Computed values

CdH₁₀C₈O₁₂ (space group P-1, No. 2) | r²SCAN+rVV10 shifted to the HSE06 gap | 589 nm refractive index along an indicatrix axis inclined at 43° to b 1.48 | refractive index n for 589 nm light polarised at 13° to the c axis 1.95 | refractive index at 589 nm in a direction 44° from the a axis 1.98
Sr2AuP (space group R-3m) | r²SCAN+rVV10 shifted to the HSE06 gap | RI at 589 nm (polarization ⊥ c) 3.50 | refractive index at 589 nm for light polarized along c 3.69
Ba3Cr2O8 (space group C2) | r²SCAN+U shifted to the HSE06 gap | refractive index at 589 nm in a direction 11° from the a axis 2.12 | refractive index along the b axis at 589 nm 2.19 | refractive index n for 589 nm light polarised at 35° to the c axis 2.20
CsHoZnSe₃ (space group Cmcm, No. 63) | r²SCAN+rVV10 shifted to the HSE06 gap | refractive index for 589 nm light polarised parallel to the a-axis 2.46 | refractive index along the b axis at 589 nm 2.33 | refractive index at 589 nm for light polarized along c 2.47
Ba₂NCl (space group R-3m, No. 166) | r²SCAN+rVV10 shifted to the HSE06 gap | RI at 589 nm (polarization ⊥ c) 2.35 | refractive index at 589 nm for light polarized along c 2.33
KCoRhSe₃ (space group P2₁/m, No. 11) | r²SCAN shifted to the HSE06 gap | refractive index n for 589 nm light polarised at 20° to the c axis 2.91 | refractive index at 589 nm in a direction 34° from the a axis 3.16 | 589 nm refractive index along an indicatrix axis inclined at 28° to b 3.87
NaCaScBr₆ (space group P-31c, No. 163) | r²SCAN+rVV10 shifted to the HSE06 gap | RI at 589 nm (polarization ⊥ c) 1.88 | refractive index at 589 nm for light polarized along c 1.87
KAgMnBr4 (space group P21/m) | r²SCAN+U+rVV10 shifted to the HSE06 gap | refractive index along the b axis at 589 nm 1.88 | refractive index at 589 nm in a direction 38° from the a axis 1.88 | refractive index n for 589 nm light polarised at 24° to the c axis 1.92
Ca3Ge4 (space group P63/m) | r²SCAN shifted to the HSE06 gap | RI at 589 nm (polarization ⊥ c) 4.03 | refractive index at 589 nm for light polarized along c 4.23
Ba₂CdS₃ (space group Pnma, No. 62) | r²SCAN+rVV10 shifted to the HSE06 gap | refractive index for 589 nm light polarised parallel to the a-axis 2.35 | refractive index along the b axis at 589 nm 2.37 | refractive index at 589 nm for light polarized along c 2.33
RbHgCl₂F (space group P2₁/m, No. 11) | r²SCAN+rVV10 shifted to the HSE06 gap | refractive index n for 589 nm light polarised at 29° to the c axis 1.74 | refractive index along the b axis at 589 nm 1.84 | refractive index at 589 nm in a direction 42° from the a axis 1.86
AgBiSnTe₃ (space group P2₁/m, No. 11) | r²SCAN+rVV10 shifted to the HSE06 gap | refractive index along the b axis at 589 nm 4.89 | RI (589 nm, ⊥ bc plane) 3.89 | refractive index at 589 nm for light polarized along c 5.11
AuSbSe (space group Pca2₁, No. 29) | r²SCAN+rVV10 shifted to the HSE06 gap | refractive index for 589 nm light polarised parallel to the a-axis 3.12 | refractive index along the b axis at 589 nm 5.08 | refractive index at 589 nm for light polarized along c 5.10
CaNpTiO₆ (space group P-31c, No. 163) | r²SCAN shifted to the HSE06 gap | RI at 589 nm (polarization ⊥ c) 2.24 | refractive index at 589 nm for light polarized along c 1.96
NaIn(CO3)2 (space group R-3) | r²SCAN shifted to the HSE06 gap | RI at 589 nm (polarization ⊥ c) 1.74 | refractive index at 589 nm for light polarized along c 1.53
magnesium sulfide (space group P6₃mc, No. 186) | r²SCAN shifted to the HSE06 gap | RI at 589 nm (polarization ⊥ c) 2.02 | refractive index at 589 nm for light polarized along c 2.03 [experiment: MgS (B1, Fm-3m): refractive index 2.271 (at 589 nm)]